Calculated properties

AlSc2Ge (No. 11) by r²SCAN => worst-axis resistivity scaling figure of merit ρ_0 × λ 47.4 ×10⁻¹⁶ Ω m²